DFT results

* RbKPoSe4 (Cm): r2SCAN+rVV10 mean Bader charge (Rb) 0.79 e, mean Bader charge (K) 0.82 e, mean Bader charge (Po) 0.49 e, mean Bader charge (Se) -0.53 e
* Rb3ZnBr6 (Cmc21): r2SCAN+rVV10 mean Bader charge (Rb) 0.86 e, mean Bader charge (Zn) 1.01 e, mean Bader charge (Br) -0.60 e
* tetragonal Pd3MgLa2P4 (P-4m2, no. 115): r2SCAN mean Bader charge (La) 1.64 e, mean Bader charge (Mg) 1.62 e, mean Bader charge (Pd) -0.43 e, mean Bader charge (P) -0.90 e
* tetragonal manganese dioxide (P42/m, no. 84): r2SCAN+U mean Bader charge (Mn) 2.02 e, mean Bader charge (O) -1.01 e